DFT results

Crystal	Space group	Theory	Result
Pd$_2$PtZn$_6$	C2/c	r²SCAN	V/N 14 Å^3/atom
Cs$_2$Gd$_2$Bi$_2$S	I4/mmm	r2SCAN+rVV10	interband contribution to ε$_2$ at 3 eV 6.9; interband contribution to ε$_2$ at 5 eV 6.5
RbKMg$_2$As$_2$	P4mm	r2SCAN+rVV10	effective hole mass parallel to the ab plane 0.56 m0; hole effective mass along the c axis 6.8 m0
Mn2Pd2PtAu2	C2/m	r²SCAN	V/N 16 Å^3/atom